Crystal & Symmetry & Method & Result \\
\hline
double perovskite Cs₂AgAsBr₆ & - & r²SCAN+rVV10 & me* (DOS) 0.67 m₀; electron effective density of states (Nc) at 300 K 1.4e+19 per cm³; gap to the next-higher conduction band 2.30 eV; hole effective mass 0.37 m₀; hole density-of-states effective mass 1.0 m₀; effective density of states for holes at T = 300 K 2.6e+19 per cm³ \\
K₂CdSeS & P2₁/m & r²SCAN+rVV10 & me* (DOS) 0.29 m₀; electron effective density of states (Nc) at 300 K 4e+18 per cm³; gap to the next-higher conduction band 0.69 eV; hole effective mass 2.2 m₀; hole density-of-states effective mass 3.8 m₀; effective density of states for holes at T = 300 K 1.8e+20 per cm³ \\
Na₆FeBr₂Cl₆ & Fm3̄m & r²SCAN+U+rVV10 & me* (DOS) 17 m₀; electron effective density of states (Nc) at 300 K 1.7e+21 per cm³; E(next same-spin CB) − E(lowest CB) 0.20 eV; hole density-of-states effective mass 19 m₀; effective density of states for holes at T = 300 K 2e+21 per cm³; energy separation to the next valence band of the same spin 0.70 eV \\
HgTiI₃ & P6̄c2 & r²SCAN+U+rVV10 & me* (DOS) 5.5 m₀; electron effective density of states (Nc) at 300 K 3.2e+20 per cm³; E(next same-spin CB) − E(lowest CB) 0.00 eV; hole effective mass 0.72 m₀; hole density-of-states effective mass 2.5 m₀; effective density of states for holes at T = 300 K 1e+20 per cm³ \\
K₅Li₂NdF₁₀ & Pnma & r2SCAN & me* (DOS) 0.60 m₀; electron effective density of states (Nc) at 300 K 1.2e+19 per cm³; gap to the next-higher conduction band 0.15 eV; hole effective mass 18 m₀; hole density-of-states effective mass 14 m₀; effective density of states for holes at T = 300 K 1.4e+21 per cm³ \\
Na₂BaMnI₆ & R3 & r²SCAN+U+rVV10 & me* (DOS) 4.5 m₀; electron effective density of states (Nc) at 300 K 2.4e+20 per cm³; E(next same-spin CB) − E(lowest CB) 0.07 eV; hole effective mass 11 m₀; hole density-of-states effective mass 13 m₀; effective density of states for holes at T = 300 K 1.2e+21 per cm³ \\
V4O7F5 & P1 & r²SCAN+U & me* (DOS) 3.5 m₀; electron effective density of states (Nc) at 300 K 1.6e+20 per cm³; E(next same-spin CB) − E(lowest CB) 0.01 eV; hole effective mass 7.2 m₀; hole density-of-states effective mass 13 m₀; effective density of states for holes at T = 300 K 1.1e+21 per cm³ \\
Ba₃GeO₅ & R3m & r2SCAN & me* (DOS) 0.46 m₀; electron effective density of states (Nc) at 300 K 7.7e+18 per cm³; gap to the next-higher conduction band 0.78 eV; hole effective mass 6.9 m₀; hole density-of-states effective mass 10 m₀; effective density of states for holes at T = 300 K 8.1e+20 per cm³ \\
Cs₄CmO₄ & C2/m & r²SCAN+rVV10 & me* (DOS) 10 m₀; electron effective density of states (Nc) at 300 K 8.1e+20 per cm³; E(next same-spin CB) − E(lowest CB) 0.90 eV; hole effective mass 7.3 m₀; hole density-of-states effective mass 7.7 m₀; effective density of states for holes at T = 300 K 5.4e+20 per cm³ \\
AgCrZrSe₄ & Imma & r2SCAN & me* (DOS) 0.41 m₀; electron effective density of states (Nc) at 300 K 6.6e+18 per cm³; E(next same-spin CB) − E(lowest CB) 0.05 eV; hole effective mass 0.62 m₀; hole density-of-states effective mass 1.1 m₀; effective density of states for holes at T = 300 K 2.7e+19 per cm³ \\
K3LiBe2H8 & P-3m1 & r2SCAN & me* (DOS) 1.0 m₀; electron effective density of states (Nc) at 300 K 2.5e+19 per cm³; gap to the next-higher conduction band 0.89 eV; hole effective mass 1.9 m₀; hole density-of-states effective mass 3.2 m₀; effective density of states for holes at T = 300 K 1.4e+20 per cm³ \\
BaEuSiS₄ & P2₁/m & r²SCAN+rVV10 & me* (DOS) 0.66 m₀; electron effective density of states (Nc) at 300 K 1.3e+19 per cm³; E(next same-spin CB) − E(lowest CB) 0.72 eV; separation between the spin-up and spin-down conduction band minima 0.22 eV; hole density-of-states effective mass 16 m₀; effective density of states for holes at T = 300 K 1.6e+21 per cm³ \\